Crystal, Space group, Method, Remark, Theoretical density [g cm⁻³], experimental value
La2Ni4Sb3P, P-4m2, r2SCAN, -, 7.88, -
cubic Sr6TaO8, Fm-3m, r2SCAN, -, 5.24, -
cubic Rb2AgHgF6, Fm-3m, r2SCAN, -, 5.60, -
Ba3LaRuIrO9, P63mc, r2SCAN, -, 7.11, -
cubic Fe7Ir, Im-3m, r2SCAN, -, 9.89, -
Ba2RhIr, R3m, r2SCAN+rVV10, -, 6.68, -
hexagonal Y2NiSb2, P63/mmc, r2SCAN, -, 6.52, -
C, Fmmm, r2SCAN+rVV10, elastically unstable, 2.27, "C (hexagonal diamond (lonsdaleite, 2H), P63/mmc): density 3.52 g/cm³ (theoretical density from lattice constants)"
monoclinic MnNi2Pd8, C2/m, r2SCAN, -, 10.8, -
La4RhAgAu2, R-3m, r2SCAN, -, 9.27, -
BaAgCuSe2, Cmme, r2SCAN+rVV10, elastically unstable, 6.48, -
monoclinic HfSe2S, P21/m, r2SCAN+rVV10, -, 6.86, -
Sr2Ag4ZnIn3, P-4m2, r2SCAN, -, 6.85, -
double perovskite Ba2YbNbO6, -, r2SCAN, -, 7.13, -
orthorhombic La3Pd4Sn4, Immm, r2SCAN, elastically unstable, 8.03, -
monoclinic TaB3, C2/m, r2SCAN, -, 10.3, -